GGA-PBEsol run on tetragonal ScTiNi4Al2 (space group P4/mmm), tantalum replacing titanium, 1-in-4 replacement finished: substitution energy = 0.56 eV